Simulation summary

trigonal Cl8 Li1 Mg2 Rb3 (space group P-3m1, no. 164); r2SCAN+rVV10; ab-plane hole mass 2.0 m_e
orthorhombic Na2 Po2 Zn1 (space group Ibam, no. 72); HSE; calculated energy gap 1.58 eV
monoclinic C16H14INO (space group P21, no. 4); r2SCAN+rVV10 shifted to the HSE06 gap; zero-frequency electronic refractive index 1.81; ε∞ 3.28; refractive index at 589 nm 1.87; zero-frequency electronic birefringence Δn(0) 0.324; birefringence (λ = 589 nm) 0.389; Abbe coefficient 18
Ba3Ga2SnO8 (space group P-3m1); r²SCAN; K0 105 GPa
cubic Ga1 Ir1 Li2 (space group F-43m, no. 216); r²SCAN; reflectance at a wavelength of 450 nm 59 %; reflectance at a wavelength of 550 nm 66 %; reflectance at a wavelength of 633 nm 64 %; reflectance at a wavelength of 650 nm 66 %
cubic Fe1 Ge1 Mn1 Nb1 (space group F-43m, no. 216); r²SCAN; volume 13.7 A^3/atom
orthorhombic In1 La1 Ni1 Rh1 (space group Pmma, no. 51); r²SCAN; color coordinate L* 76; CIELAB red-green coordinate a* 4; CIELAB b* (+ yellow, − blue) 2; chroma C* 4
tetragonal Ag1 La5 S8 (space group I-4, no. 82); r²SCAN; valence-band separation Ev1 − Ev2 0.49 eV
V6Mo5Al (space group Immm); r²SCAN (remark: metallic, and in good metals electrons carry most of the heat); ratio of bulk modulus to shear modulus 2.87; longitudinal wave velocity 6.41 km/s; sound velocity vT (shear mode) 3.12 km/s; average sound velocity 3.51 km/s; ΘD 431 K; minimum lattice thermal conductivity κ_min 1.2 W/m-K
tetragonal Al2 Hf1 Ni1 (space group P4/mmm, no. 123); r²SCAN; formation energy -0.55 eV per atom
tetragonal Ga1 Pd6 Pt1 (space group P4/mmm, no. 123); r²SCAN; plasma energy ħω_p 4.53 eV; √⟨v_F²⟩ 3.44 ×10⁵ m/s; product of resistivity and mean free path 10.1 ×10⁻¹⁶ Ω m²; minimum plasma frequency 3.73 eV; max. plasma freq. 4.88 eV; ρλ along the most favorable axis 9.13 ×10⁻¹⁶ Ω m²
orthorhombic Cr5 O12 (space group Pbcn, no. 60); r2SCAN+U; n-type DOS effective mass 7.2 m_e; effective density of states in the conduction band at 300 K 4.8e+20 cm^-3; energy separation to the next conduction band of the same spin 0.00 eV; hole mass 24 m_e; valence-band density-of-states effective mass 12 m_e; effective DOS Nv (T = 300 K) 1.1e+21 cm^-3
trigonal F6 K1 Mn1 Tl1 (space group P-31c, no. 163); r2SCAN+U; me* 0.92 m_e
orthorhombic FeGaO3 (space group Pna21); r2SCAN+U; shear elastic modulus 76.6 GPa; Young's modulus 203 GPa; transverse contraction ratio 0.32; density 5.51 g/cc; bulk modulus −V(∂P/∂V) 192 GPa; universal anisotropy factor AU 0.10; vs expt.: density 5.53 g/cm³ (orthorhombic, single crystal, X-ray density, Ga(2-x)Fe(x)O3 with x near 1, X-ray diffraction), bulk modulus 226 GPa (Pc2_1n)
tetragonal Al2 Cr1 Cu1 Pt2 Ti2 (space group P-4m2, no. 115); r²SCAN (remark: metallic, and in good metals electrons carry most of the heat); ratio of bulk modulus to shear modulus 2.15; longitudinal wave velocity 5.59 km/s; sound velocity vT (shear mode) 3.00 km/s; average sound velocity 3.35 km/s; ΘD 413 K; minimum lattice thermal conductivity κ_min 1.1 W/m-K
monoclinic ZnC4O4·2H2O (space group C2/c, no. 15); r²SCAN; mean Bader basin volume V_Bader of Zn 9.0 Å^3; mean Bader basin volume V_Bader of H 1.9 Å^3; mean Bader basin volume V_Bader of C 8.8 Å^3; mean Bader basin volume V_Bader of O 16.1 Å^3